Simulation summary

triclinic HfZrI3BrCl2 (space group P1, #1) by r2SCAN+D3(BJ) -> mean distance from Br to its 2 nearest neighbours 2.690 Å
triclinic KMgSbBr5Cl (space group P1, #1) by HSE -> mean distance from Br to its 2 nearest neighbours 2.750 Å
triclinic Ge4Zn2O4BrCl3 (space group P1, #1) by r2SCAN+rVV10 -> mean distance from Br to its 2 nearest neighbours 2.586 Å
RbCdSbBr3Cl3 (space group P1) by r²SCAN -> mean distance from Br to its 2 nearest neighbours 2.803 Å
monoclinic CaH4O2Br2 (space group C2/m, #12) by GGA-PBEsol -> mean distance from Br to its 2 nearest neighbours 2.286 Å